DFT (r2SCAN) run on Sc₃PdNi₂ (space group P4/mmm) finished: elastic stiffness constant C33 = 166.8 GPa, elastic stiffness constant C44 = 47.40 GPa, polycrystalline Poisson's ratio ν (Hill average) = 0.336, isotropic aggregate VP = 5.386 km/s, transverse wave speed cT in a polycrystalline solid = 2.679 km/s, elastic-constant Debye temperature TD = 352.7 K
DFT (r2SCAN) run on MnRh2Cd4 (space group P4/mmm), on the lattice of MnRh2Ga4 finished: elastic stiffness constant C33 = 319.5 GPa, elastic stiffness constant C44 = 81.77 GPa, largest local magnetic moment (spin contribution) = 3.780 μ_B, polycrystalline Poisson's ratio ν (Hill average) = 0.415, isotropic aggregate VP = 5.508 km/s, transverse wave speed cT in a polycrystalline solid = 2.102 km/s
DFT (PBEsol) run on Pd₂Pb₃ (space group P6₃/mmc) finished: elastic stiffness constant C33 = 117.6 GPa, elastic stiffness constant C44 = 30.95 GPa, polycrystalline Poisson's ratio ν (Hill average) = 0.374, isotropic aggregate VP = 3.095 km/s, transverse wave speed cT in a polycrystalline solid = 1.387 km/s, elastic-constant Debye temperature TD = 162.6 K
DFT (r2SCAN) run on Rb₃K₂LiAs₂ (space group R3̄m) finished: elastic stiffness constant C33 = 37.33 GPa, elastic stiffness constant C44 = 3.71 GPa, polycrystalline Poisson's ratio ν (Hill average) = 0.291, isotropic aggregate VP = 2.900 km/s, transverse wave speed cT in a polycrystalline solid = 1.575 km/s, elastic-constant Debye temperature TD = 161.2 K